formula & symmetry & case & theory & result \\
\hline
LiBaSb & P6_3/mmc, hexagonal & - & Boltzmann equation in r2SCAN+rVV10 & mean phonon thermal conductivity κph at 300 K calculated using r2SCAN with van der Waals corrections 3.75 W/(m K) \\
K2Sr2OI4 & Ibam, orthorhombic & temperature: 300 & Boltzmann equation in r2SCAN+rVV10 & mean phonon thermal conductivity κph at 300 K calculated using r2SCAN with van der Waals corrections 0.67 W/(m K); worst-direction phonon thermal conductivity kph at 300 K (Boltzmann transport, r2SCAN) 0.35 W/(m K); ratio of largest to smallest principal lattice thermal conductivity at 300 K from the phonon Boltzmann equation at the r²SCAN level 3.28; average frequency-normalised phonon linewidth at 300 K (Boltzmann transport, r2SCAN) 5.6 %; ratio of coherence conductivity κc to total lattice thermal conductivity κL at 300 K (BTE with the r2SCAN functional) 22 % \\
RaSrAs2 & P-6m2, hexagonal & - & Boltzmann equation in r2SCAN+rVV10 & mean phonon thermal conductivity κph at 300 K calculated using r2SCAN with van der Waals corrections 3.03 W/(m K) \\